{"formula": "amorphous SiO2/monolayer MoS2 stack", "case": "S vacancy with added 2 F (charge -1; spin moment 1 μB; 0.7 Å into the monolayer MoS2 from the interface; nearest its centre are F at 1.6 Å, S at 2.0 Å and O at 2.1 Å) in a stack", "xc": "PBEsol on HSE06+D3(BJ) geometries", "remark": "atoms' shifts narrowly missed their lab check; one small model of the interface; includes a wider rearrangement of the stack; atoms move off their sites", "initial-state Mo 3d binding-energy shift caused by the defect (one atom 4.8 Å from the defect's centre) [eV]": -0.27, "initial-state S 2p binding-energy shift caused by the defect (one atom 4.8 Å from the defect's centre) [eV]": -0.29, "initial-state O 1s binding-energy shift caused by the defect (one atom 5.2 Å from the defect's centre) [eV]": -1.71, "initial-state O 1s binding-energy shift caused by the defect (one atom 5.4 Å from the defect's centre) [eV]": -0.77}
{"formula": "[TiO(C2H4O2)2(H2O)3]²⁺(aq)", "case": "octahedral, singlet, ligand bound by 2 carboxyl O, protonated at carboxyl O ×2; ligand, in any protonation state: acetate", "xc": "B3LYP-D4/C-PCM with 12 explicit outer waters", "mean bond length from Ti to the ligand's carboxyl O [Å]": 2.054, "mean bond length from Ti to oxo [Å]": 1.641, "mean bond length from Ti to water [Å]": 2.205, "number of hydrogen bonds donated to the outer waters": 7, "number of hydrogen bonds accepted from the outer waters": 2}
{"formula": "4H-SiC", "sg": "P63mc", "case": "O on C's site next to interstitial H, on the quasi-cubic site of C, net spin 1 μB at charge 0 and 0 μB at charge -1, in a metastable form at charge 0", "xc": "DD-r2SCAN", "remark": "one vibration describes it poorly; such values missed their lab check", "Huang Rhys factor (charge 0, from the geometry of charge -1)": 31, "effective phonon energy (charge 0, along the 0/-1 configuration coordinate) [meV]": 50, "effective phonon energy (charge -1, along the 0/-1 configuration coordinate) [meV]": 52, "emission width at 0 K (hole capture at charge -1) [eV]": 0.43}
{"formula": "monoclinic ZrO2", "sg": "#14", "case": "Cl at the O position complexed with Ga at the Zr position, charge -1, spin 1/2, on the O site with 3 Zr at a mean 2.09 Å, about C1 symmetry, nucleus: Zr with 6 O at 2.12 to 2.29 Å and 1 Cl at 2.51 Å, with the most spin", "xc": "r2SCAN on HSE06 geometries", "remark": "hardly checked against measurements for such a metal; this charge is never the stable one; the orbital term is left out, and may be large; the isotropic part lacks core polarization; in a test radical the isotropic part was over 25% off the all-electron value", "axial ⁹¹Zr hyperfine coupling b (A∥ = a + 2b) [MHz]": -8.89}
{"formula": "O4 Si1 Zr1", "sg": "#141", "case": "Fe at the Si position", "xc": "HSE", "remark": "this method missed its lab check on levels", "emission width at 300 K (electron capture at charge 0) [eV]": 0.89}
{"formula": "reaction Al(CH3)2Cl* → Al(CH3)Cl* + CH3* on Al-terminated RuAl(100) precovered with 2.5 (EtCp) per nm²", "case": "1.61 nm² cell", "xc": "r2SCAN+rVV10//rev-vdW-DF2", "remark": "the same calculation in rev-vdW-DF2 missed its lab check on clean surfaces' barriers; the barrier may be too high, as the path starts above the reactants' lowest state; the saddle has no imaginary mode on a rigid slab; the layer rearranges into a higher form than its reference, and a lower one may exist; the search may have missed a lower arrangement of the layer; the clean surface's cell may differ in width", "energy of the transition state less that on the clean surface, both relative to the gas [eV]": 0.92}
{"formula": "antiferrodistortive SrTiO3", "case": "Cd at the Ti position, net spin 1 μB at charge +1 and 0 μB at charge 0, in a metastable form at charge 0", "xc": "HSE", "remark": "depends on the cell's size; may include a distortion of the host itself; such barriers missed their lab check, and real ones can be far lower", "classical capture barrier from the configuration-coordinate curves (electron capture at charge +1) [eV]": 0.28}
{"formula": "H-covered Si(001)-2×1, strained by +3.0% in its plane", "case": "reaction BH3(g) + H* → BH2* + H2(g) (exchange with a surface group; the two bonds swap partners) at a surface Si atom, 2.51 nm² cell", "xc": "HSE06-D3(BJ)//r2SCAN+rVV10", "remark": "not checked against measurements; a higher saddle may lie on the way; the saddle covers only a later part of the step; the saddle covers only part of the step", "reverse barrier (from the adsorbed products) [eV]": 0.08}
{"formula": "bilayer of a-Al2O3 on top of a-InGaZn4O7", "case": "O vacancy (charge 0; 1.0 Å into the amorphous InGaZn4O7 from the interface; nearest its centre are Ga at 1.7 Å, Zn at 1.7 Å and O at 2.9 Å) in a stack", "xc": "PBEsol on HSE06 geometries", "remark": "atoms' shifts narrowly missed their lab check; one small model of the interface; includes a wider rearrangement of the stack; atoms move off their sites", "initial-state Ga 2p binding-energy shift caused by the defect (one atom 1.7 Å from the defect's centre) [eV]": -0.08, "initial-state Zn 2p binding-energy shift caused by the defect (one atom 1.7 Å from the defect's centre) [eV]": 0.83, "initial-state O 1s binding-energy shift caused by the defect (one atom 2.9 Å from the defect's centre, the lower in value of 2 sorts there) [eV]": -0.10, "initial-state O 1s binding-energy shift caused by the defect (one atom 2.9 Å from the defect's centre, the higher in value of 2 sorts there) [eV]": 0.11, "initial-state O 1s binding-energy shift caused by the defect (one atom 3.0 Å from the defect's centre) [eV]": -0.17, "initial-state O 1s binding-energy shift caused by the defect (one atom 3.1 Å from the defect's centre, the 3rd highest in value of 3 sorts there) [eV]": 0.16}
{"formula": "the reaction MoO2Br2* → MoOBr2* + O* on Si-terminated Mo3Si(110) precovered with 17.7 Mo per nm²", "case": "1.35 nm² cell", "xc": "harmonic transition-state theory on optB88-vdW//rev-vdW-DF2", "remark": "the same calculation in rev-vdW-DF2 missed its lab check on clean surfaces' barriers; it may split as it lands; the barrier may be too high, as the path starts above the reactants' lowest state; may be too fast, as any rise to the separated fragments isn't counted", "log10 of the forward rate constant in s⁻¹ (200 °C)": 7.6, "log10 of the forward rate constant in s⁻¹ (300 °C)": 8.4, "log10 of the forward rate constant in s⁻¹ (400 °C)": 9.0}
{"formula": "BH3* → BH2* + H* on Mo(110) already carrying 4.5 × 10¹⁴ N(CH3)2/cm²", "case": "1.12 nm² cell", "xc": "optB88-vdW//rev-vdW-DF2", "remark": "the same calculation in rev-vdW-DF2 missed its lab check on clean surfaces' barriers; the layer rearranges into a higher form than its reference, and a lower one may exist", "activation barrier from the adsorbed reactant [eV]": 0.25, "reverse activation barrier from the separately adsorbed products [eV]": 0.39, "energy of the transition state less that on the clean surface, both relative to the gas [eV]": 0.43}
{"formula": "amorphous HfO2 with 6.7 OH/nm²", "case": "band of the antisymmetric Hf-O stretch of OH bonded to two Hf (mixed with the Hf-O stretch of O bonded to two Hf; the lower in wavenumber of 2 such; 2 modes per cell) at the reacting site after the step O-HfCl3* + H2O → O-HfCl2(OH)* + HCl (earlier: HfCl4 binds at O-H and loses Cl as HCl), 1.2 nm² cell", "xc": "rev-vdW-DF2", "remark": "not checked against measurements; one small patch, and a learned potential made the glass; the product may have lower forms; less sure, as it couples to atoms that were held", "infrared intensity (per cell, field normal to the surface) [km/mol]": 3.7}
{"formula": "oxygen vacancy with an added sulfur atom near the interface of orthorhombic Hf0.5Zr0.5O2(100) deposited on amorphous SiO2", "case": "0.3 Å into the orthorhombic Hf0.5Zr0.5O2 from interface 1", "xc": "HSE", "remark": "one site in one model; the passivant doesn't stay bonded at the defect; its depth differs with its charge", "net spin moment (charge state +5) [μB]": 1, "length of the S atom's shortest bond, to O (charge state +5) [Å]": 1.506, "intrinsic atomic orbital (IAO) charge of the S atom (charge state +5) [e]": 1.27, "largest Hirshfeld spin of one atom, on S (charge state +5) [μB]": 0.54}
{"formula": "aqueous conversion of [Sr(H3SiO4)(OH)(H2O)6] (distorted dodecahedral, singlet, ligand bound by 1 OH, protonated at O ×2 and coordinated O) to [Sr(H2SiO4)(H2O)6] (dodecahedral, singlet, ligand bound by 2 O, protonated at O ×2)", "case": "balanced by liquid water; ligand, in any protonation state: silicate", "xc": "r2SCAN-D4/SMD//B3LYP-D4 with no outer waters", "remark": "not checked against measurements", "standard Gibbs energy change at 25 °C [kJ/mol]": 8.0}
{"formula": "H-covered AlN(0001)-2×2 with N adatoms", "case": "reaction H(g) + H* → H2(g) (abstraction by a radical) at a surface N adatom, 1.00 nm² cell", "xc": "transition-state theory on r2SCAN+rVV10", "remark": "this method missed its lab check on barriers", "log10 of the rate of crossing the barrier in s⁻¹ (from the gas at 1 Torr, per free site, 1100 °C)": 4.3, "log10 of the rate of crossing the barrier in s⁻¹ (from the gas at 1 Torr, per free site, 1350 °C)": 4.5, "log10 of the rate of crossing the barrier in s⁻¹ (from the gas at 1 Torr, per free site, 1600 °C)": 4.8}
{"formula": "(2×1)-reconstructed Si0.5Ge0.5(100) surface with each dimer atom terminated by one fluorine atom", "case": "etch step (*Ge)2(*GeF)SiF + F2(g) → (*Ge)(*GeF)SiF2 + *GeF (F2 breaking the Si-Ge back bond), at the Si that starts bonded to F at 1.59, Ge at 2.38, Ge at 2.38 and Ge at 2.46 Å, whose 2.38 Å bond breaks, 1.22 nm² cell", "xc": "r2SCAN+rVV10", "remark": "one random arrangement of the alloy", "change in the cell's outward dipole (after the step, with any gaseous product gone, from the surface before the step) [e Å]": -0.06}
{"formula": "Ga1 In1 O4 Zn1", "sg": "#10", "case": "Mg at the Zn position complexed with an In vacancy defect, with its cations ordered, on the In site with 6 O neighbours at a mean 2.19 Å, net spin 1 μB at charge 0 and 2 μB at charge -1, in a metastable form at charge 0", "xc": "HISS", "remark": "the same atoms are lower as another defect; may be a broken-symmetry spin state; the pair isn't bound at some charges; this method missed its lab check", "transition level above valence band (0/-1) [eV]": 0.59, "transition level below conduction band (0/-1) [eV]": 3.45}
{"formula": "gas-phase ion-pair formation e⁻ + Mg(SiMe3)Cl → MgCl⁻ + SiMe3⁺ + e⁻", "xc": "ωB97M-V//ωB97X-D3(BJ)", "remark": "not checked against measurements", "thermochemical threshold energy at 0 K [eV]": 6.96}
{"formula": "substitutional Be on the Nb site in amorphous NbN", "case": "mean over sites", "xc": "r²SCAN", "remark": "not checked against measurements; a learned potential made the glass", "substitution energy (against bulk Be and bulk Nb) [eV]": 1.26}
{"formula": "amorphous phase of In-Ga-Zn-O with 3:2:1 cation stoichiometry", "case": "O atom (neighbours In at 2.06 Å (which has 4 O), In at 2.21 Å (5 O), In at 2.21 Å (6 O), In at 2.37 Å (6 O); 2.76 Å from the defect) at an O vacancy (charge +2; the missing O was bonded to 4 In; nearest metals In at 2.2 Å, In at 2.4 Å, In at 2.5 Å, In at 2.5 Å and In at 3.0 Å), 1 eV broadening, energy scale calibrated to ZnO's measured peak", "xc": "r2SCAN with half a core hole", "remark": "such values missed their lab check; a learned potential made the glass", "onset of the O K-edge absorption (where the cross-section reaches 0.25 Mb) [eV]": 530.72, "centroid of the O K-edge absorption (over 528 to 548 eV) [eV]": 538.15, "peak energy of the O K-edge absorption (1st of 3 peaks) [eV]": 533.6, "peak energy of the O K-edge absorption (2nd of 3 peaks) [eV]": 537.6, "peak energy of the O K-edge absorption (3rd of 3 peaks) [eV]": 544.7}
{"formula": "gaseous NbCl4(NHtBu)", "case": "name: (tert-butylamido)tetrachloroniobium", "xc": "ωB97M-V//ωB97X-D3(BJ)", "remark": "not checked against measurements; the ion is at best metastable", "adiabatic ionization energy [eV]": 8.64}
{"formula": "the gas-phase dissociative electron attachment e⁻ + BCl2(iPr-amd) → BCl2 + iPr-amd⁻", "case": "iPr-amd: N,N'-diisopropylacetamidinato", "xc": "ωB97M-V//ωB97X-D3(BJ)", "remark": "not checked against measurements", "thermochemical threshold energy at 0 K [eV]": 3.61}
{"formula": "aqueous conversion of [Zn(C6H12NO4)(H2O)2]⁺ (distorted octahedral, singlet, ligand bound by 2 alcohol OH, 1 amine N and 1 carboxyl O, protonated at coordinated alcohol O ×2) to [Zn(C6H12NO4)(H2O)]⁺ (trigonal bipyramidal, singlet, ligand bound by 2 alcohol OH, 1 amine N and 1 carboxyl O, protonated at coordinated alcohol O ×2)", "case": "balanced by liquid water; ligand, in any protonation state: bicinate", "xc": "r2SCAN-D4/SMD//B3LYP-D4 with no outer waters", "remark": "not checked against measurements", "standard Gibbs energy change at 25 °C [kJ/mol]": 15.4}
{"formula": "gaseous Pt(CO)2(PMe3)", "case": "name: dicarbonyl(trimethylphosphine)platinum", "xc": "binary-encounter-Bethe (BEB) theory on Hartree-Fock orbitals with an ωB97M-V threshold", "remark": "not checked against measurements", "electron-impact ionization rate coefficient (Maxwellian electrons, kT = 2 eV) [m³/s]": 8e-16, "electron-impact ionization rate coefficient (Maxwellian electrons, kT = 3 eV) [m³/s]": 5.2e-15, "electron-impact ionization rate coefficient (Maxwellian electrons, kT = 5 eV) [m³/s]": 3e-14, "electron-impact ionization rate coefficient (Maxwellian electrons, kT = 10 eV) [m³/s]": 1.5e-13}